DFT results

monoclinic HfO₂(1̄11) hydroxylated to 2.3 bridged and 2.3 terminal OH groups/nm², surface Hf atom (bonded to 6 O, and to Cl of the adsorbate; 1.9 Å below the adsorbate-free surface's top heavy atom) beside intact adsorbed Cl2, adsorbed at an areal density of 0.76/nm² by r2SCAN ΔSCF on r2SCAN+rVV10 geometries (remark: its lab check passed, but had no case like this; its calibration, in a metal, may not carry over; less sure for a transition metal in a compound) -> binding energy E_b of the hafnium 4f7/2 level with respect to the vacuum level of the surface without adsorbates (calibrated to one measured line) 21.52 eV